Q: What does DFT (LDA) give for a neutral Sc-site vacancy (V(Sc)) (next to 1 Rh, 3 Sc and 12 Zn) in monoclinic Rh1 Sc3 Zn8 (Cm) (supercell of 36 atoms)?
A: The density of states within about 0.4 eV of the Fermi energy is 0.518 states/eV per atom.

Q: What does r2SCAN+SOC give for the (110) surface plane of tetragonal Au1 Mg1 Sr2 (P4/mmm) (10.8-Å-thick slab)?
A: The density of states within about 0.2 eV of the Fermi energy is 0.766 states/eV per atom.

Task: estimate the BEEF-vdW result for a neutral Se-site vacancy (V(Se)) (site 3 of 3) in monoclinic Se5 Y6 Zn1 (C2/m) (supercell size: 36 atoms, reference: pure elements) (remark: doubtful: it includes the strain energy of another functional's geometry).
Answer: energy of formation 4.14 eV

Task: estimate the PBE0-1/3 result for Pt substituting for Ti in tetragonal PbTiO3 (P4mm) (1 in 6).
Answer: calculated maximum gap around the Fermi energy 4.697 eV and calculated energy gap between occupied and unoccupied states 4.697 eV

Task: estimate the DFT (PBEsol) result for neutral antisite La on the Sr sublattice (La(Sr)) in cubic Fe4 La1 O12 Sr3 (Im-3m) (supercell of 40 atoms) (remark: doubtful).
Answer: spin polarization around the Fermi energy -51.84 %

Task: estimate the hybrid DFT (HSE06) result for Li substituting for Ag in AgAsO3 (R-3) (1 in 8).
Answer: calculated maximum gap around the Fermi energy 2.447 eV and calculated energy gap between occupied and unoccupied states 2.447 eV

Q: What does SOGGA give for a neutral Rh-on-Cu antisite (next to 12 Cu) in RhCu7 (Fm-3m) (32-atom cell)?
A: The density of states within about 0.4 eV of the Fermi energy is 0.627 states/eV per atom.

Q: What does DFT (PBEsol) give for the (100) surface of TaCo2Al5 (I4/mmm) (5.8 Å film)?
A: The E_surf is 2.31 J m⁻².

Task: estimate the HISS result for the (10-11) surface of RaAs2O6 (P-31m) (7.0 Å film).
Answer: CBM depth below vacuum 1.76 eV

Task: estimate the mBEEF result for a Se substitutional on O (Se(O)) (4-fold site) in post-perovskite CaIrO3 (substitution level 1/18) (remark: doubtful: it includes the strain energy of another functional's geometry).
Answer: substitution energy E_sub 4.86 eV

Task: estimate the hybrid DFT (HSE06) result for the (11-20) surface plane of hexagonal As1 Ba1 Ge1 (P-6m2) (18.3-Å-thick slab).
Answer: density of states within about 0.2 eV of the Fermi energy 0.215 states/eV per atom

Q: What does hybrid DFT (HSE06) give for Cs2Rb2Na8AsP3 (Fmm2)?
A: The formation energy referenced to the Pmm2 phases of CsRbNa4As2 and CsRbNa4P2 is 0.281 meV/atom.

Q: What does HISS give for the (010) surface plane of monoclinic Al1 Sb1 (Cm) (8.0-Å-thick slab) (remark: doubtful: it includes the strain energy of another functional's geometry)?
A: The E_surf is 0.06 J m⁻².

Task: estimate the MACE-MPA-0 (machine-learned potential) result for a P substitutional on S (P(S)) (site 3 of 3) in monoclinic Ge1 S5 Sc6 (C2/m) (substitution level 1/20).
Answer: substitution energy E_sub 0.50 eV

Q: What does DFT (PBEsol) give for Sc5ZrRh6 (Cmmm)?
A: The Debye temperature from elastic constants is 346.0 K.

Task: estimate the DFT (PBEsol) result for P substituting for Sb (site 3 of 4) in In3Al2AsSb4 (C2) (1 in 12).
Answer: substitution energy E_sub -0.50 eV

Q: What does DFT (LDA) give for a neutral Ca-site vacancy (V(Ca)) in cubic Ca1 F6 Tc1 (Fm-3m) (supercell size: 32 atoms, reference: pure elements)?
A: The energy of formation is 8.11 eV.

Task: estimate the MACE-MPA-0 (machine-learned potential) result for the (110) surface plane of monoclinic Sc3 Te4 (C2/m) (3.9-Å-thick slab).
Answer: E_surf 0.41 J m⁻²

Q: What does SevenNet-l3i5 (machine-learned potential) give for rhombohedral La2 Ni1 Ru3 (R-3m)?
A: The formation energy is -0.22 eV atom⁻¹.

Task: estimate the DFT (LDA) result for tetragonal Ca4 Ge1 Mg4 Si3 (I4mm) (remark: doubtful: it includes the strain energy of another functional's geometry).
Answer: formation energy -0.52 eV atom⁻¹

Task: estimate the r2SCAN+rVV10+SOC result for monoclinic Ba4 Bi5 Sn2 (P2/m).
Answer: density of states within about 0.4 eV of the Fermi energy 0.447 states/eV per atom

Q: What does hybrid DFT (HSE06) give for NbAu2 (I4/mmm)?
A: The calculated energy band gap is 0.00 eV.

Task: estimate the hybrid DFT (HSE06) result for monoclinic Co4 Ge4 Zr3 (C2/m).
Answer: density of states within about 0.4 eV of the Fermi energy 0.390 states/eV per atom

Q: What does PET-OMat-S (machine-learned potential) give for Hf4Pt2NiPdGe4 (Cm)?
A: The B0 is 140 GPa.